First-principles data

compound	system	theory	closest H···Ti contact, H of the molecule to Ti of the surface [Å]	Δz of the precursor's Ru from the undisturbed layer's top heavy atom, positive above it [Å]	Bader net charge of the adsorbate [e]
bare TiC(100) slab	bis(ethylcyclopentadienyl)ruthenium adsorbed on a full inhibitor layer of butanethiol (bound by BuSH → C4H9S* + H*; 2.5 per nm²), 1.21 nm² cell	r2SCAN+rVV10	2.92	0.1	-0.05